Crystal	Space group	Theory	Result
Ba2Zn2Bi2O	P63/mmc	r2SCAN+rVV10	mean on-site force constant Φ_ii of Ba 71 N/m; mean on-site force constant Φ_ii of Zn 87 N/m; mean on-site force constant Φ_ii of Bi 91 N/m; mean on-site force constant Φ_ii of O 106 N/m
BaTeO4	P21/c	r²SCAN	Ba root mean square displacement (1D RMSD) at 298 K 0.098 Å; Te root mean square displacement (1D RMSD) at 298 K 0.079 Å; O root mean square displacement (1D RMSD) at 298 K 0.107 Å